{"formula": "monoclinic hafnium oxide", "sg": "P21/c, #14", "case": "pair made of titanium substituting for hafnium and the fluorine interstitial (Ti(Hf)–F(i)), charge -2, spin 1/2, about C1 symmetry, nucleus: Ti with 7 O at 1.97 to 2.39 Å, part of the defect and with the most spin", "xc": "DD-PBE0 on HSE06 geometries", "Voronoi spin population of the atom [electrons]": 0.899}
{"formula": "Ge(110) surface with its remaining dangling bonds terminated by H", "case": "reaction GeH3SiH3(g) → GeH3* + SiH3* (dissociative adsorption) at two bonded surface atoms (bare Ge and bare Ge), 1.36 nm² surface cell", "xc": "HSE06-D3(BJ)//r2SCAN+rVV10", "remark": "not checked against measurements; other bonds change too; the product isn't quite the equation's", "E(product) − E(separated reactants) [eV]": -0.74}
{"formula": "cubic boron phosphide", "sg": "F-43m, #216", "case": "N substituting for P at the P core of a 30° Shockley partial, Burgers vector 1/6⟨112⟩, line along ⟨110⟩, glide plane (111), core structure: glide set, with its core atoms paired along the line, one defect per 12.8 Å of line", "xc": "dielectric-dependent r2SCAN hybrid on r2SCAN geometries", "remark": "the same calculation in r2SCAN missed its lab check in Si; includes the potential of a charged line, which depends on the cell", "defect–dislocation interaction energy at EF = Eg/2 above the VBM, attraction counted as positive, charge -1 at the core and 0 in bulk [eV]": 1.09}
{"formula": "amorphous indium gallium zinc oxide with an atomic ratio of In:Ga:Zn = 3:2:1", "case": "O atom (bonded to 1 In, 1 Ga and 1 Zn; 3.60 Å from the defect) at interstitial H (charge -1; as a hydroxyl; nearest metals Ga at 2.4 Å, In at 2.5 Å, In at 2.8 Å, In at 3.0 Å and In at 3.6 Å)", "xc": "LAK on r2SCAN geometries", "remark": "such values missed their lab check; a learned potential made the glass; it may ionize in a larger cell; metals trap two of the electrons, and in HSE06 such forms are almost never as stable as charge +1", "C_Q(¹⁷O) [MHz]": 4.99}
{"formula": "amorphous indium gallium zinc oxide with an atomic ratio of In:Ga:Zn = 1:2:1", "case": "O atom (neighbours Ga at 1.91 Å (which has 4 O), Ga at 1.92 Å (4 O), In at 2.28 Å (5 O), In at 2.38 Å (6 O)), no defects, quench #5", "xc": "r2SCAN ΔSCF", "remark": "not checked against measurements; a learned potential made the glass", "O 1s binding energy relative to the average for oxygen in the defect-free film [eV]": 0.66}
{"formula": "cubic molybdenum", "sg": "Im-3m, #229", "case": "Ru on one Mo site paired with F displaced from the center of a second, vacant Mo site, cell with 108 lattice sites, actual separation 3.75 Å, nominal site separation 4.46 Å, 2 bridging host atoms, F 5-fold coordinated to Mo", "xc": "DFT (r2SCAN)", "shortest fluorine-molybdenum distance [angstrom]": 2.17, "F off-site displacement [angstrom]": 1.08}
{"formula": "α-cristobalite SiO2(101) with 4.9 single silanols per nm²", "case": "reaction O-Ga(NMe2)2* + NH3 → O-Ga(NH2)(NMe2)* + HNMe2 (co-reactant's ligand exchange; following O-H* + Ga(NMe2)3 → O-Ga(NMe2)2* + HNMe2; the grafted Ga is bonded to one O and one OH of the surface), 1.63 nm² cell", "xc": "r2SCAN+rVV10", "remark": "this method missed its lab check on barriers; a barrierless path may exist; a higher saddle may lie on the way; the path ends above the lowest product, and the step's own rise may be far lower; the saddle covers only a later part of the step", "overall kinetic barrier (largest E_later − E_earlier over all pairs of states, counting desorption) [eV]": 1.51}
{"formula": "amorphous Ga-Zn oxide (Ga:Zn = 2:1)", "case": "O atom (bonded to 1 Ga and 3 Zn; 3.86 Å from the defect) at an O vacancy (charge +2; the missing O was bonded to 3 Ga; nearest metals Ga at 2.5 Å, Ga at 3.3 Å, Zn at 3.3 Å, Zn at 3.4 Å and Ga at 3.5 Å)", "xc": "HSE06 on r2SCAN geometries", "remark": "such values missed their lab check; a learned potential made the glass; includes a lasting rearrangement of the glass; the sign means little, as η is near 1", "C_Q(¹⁷O) [MHz]": -0.74}
{"formula": "molybdenum adatom on the silicon-terminated (001) face of MoSi2 in the C11b structure", "case": "most stable termination, unreconstructed", "xc": "RPBE", "remark": "the same calculation in r2SCAN missed its lab check on pure metals' adatoms; its lowest form is Mo on Si's site plus Si adatom; this ideal face wouldn't be stable in equilibrium; may not be converged with the cell's size", "E_f + Em, stoichiometric, 300 °C [eV]": 3.00}
{"formula": "Mo3Al", "sg": "Pm-3n", "case": "K migration by the vacancy mechanism, on Mo's site, paired with a vacancy of Mo", "xc": "DFT (r2SCAN)", "remark": "not checked against measurements", "binding energy of the solute–vacancy pair (positive values mean binding) [eV]": 2.75}
{"formula": "hydroxylated wurtzite ZnO(10-10), with 3.0 terminal OH, 3.0 bridging OH and 3.0 H2O per nm²", "case": "C atom (in C2H5S; bonded to 3 H and C) of reacted EtSH (split into C2H5S (on Zn) and H2O (with OH from the slab, with no bond to the surface)), coverage 0.75 per nm²", "xc": "r2SCAN+rVV10", "remark": "other products may be lower", "r(C-H) [angstrom]": 1.09, "bond length d(C-C) [angstrom]": 1.52, "vertical distance above the highest heavy atom of the adsorbate-free surface [angstrom]": 1.6}
{"formula": "one Cd atom on free-standing monolayer 1T-TiS2 with two S vacancies, one in each face and as close as they can be", "xc": "HSE06+rVV10 on r2SCAN+rVV10 geometries", "remark": "the same calculation in r2SCAN+rVV10 missed its lab check; the empty opening is metastable", "adsorption energy at the most stable site, relative to the isolated atom (positive = bound) [eV]": 1.11, "ΔETS for atom permeation, referenced to the gas-phase atom [eV]": 0.93, "energy relative to an adatom on the pristine sheet at its deepest site [eV]": -0.74, "energy relative to an adatom on the pristine sheet at the transition state for passing through [eV]": 1.31}